First-principles data

According to r2SCAN+rVV10, the trigonal SnS2(0001)/trigonal CaO2H2(0001) interface has an ideal work of separation of 0.258 J m⁻², a closest atomic contact across the interface of 2.87 Å and an interface dipole of 0.357 eV.